Computed values

crystal & symmetry & case & method & remark & surface energy [J/m²] \\
\hline
RhPt & P4/nmm & (110) surface, 7.7 Å film & r2SCAN meta-GGA & - & 2.38 \\
Ti3Ir2NiGa3 & P-62m & (10-10) surface, 6.1 Å film & r2SCAN+rVV10 & - & 2.78 \\
HfCoAl2 & Cmcm & (001) slab, 9.9-Å-thick slab & r2SCAN meta-GGA & - & 2.17 \\
Pb2CdSeTe2 & C2/m & (110) slab, 12.5-Å-thick slab & PET-OMAD-S (machine-learned potential) & - & 0.26 \\
Ba3Au & R-3m & (11-20) surface, 6.9 Å film & PET-OMAD-S (machine-learned potential) & - & 0.32 \\
Ti3MnPd4 & P4/mmm & (110) slab, 8.7-Å-thick slab & HSE06 hybrid DFT & doubtful: it includes the strain energy of another functional's geometry & 1.99 \\
Sc3Pt2In & P4/mmm & (101) slab, 9.4-Å-thick slab & PET-OMat-S (machine-learned potential) & - & 1.34 \\
Y3Pt2AgIn3 & P-62m & (10-10) slab, 6.7-Å-thick slab & TM & doubtful: it includes the strain energy of another functional's geometry & 1.65 \\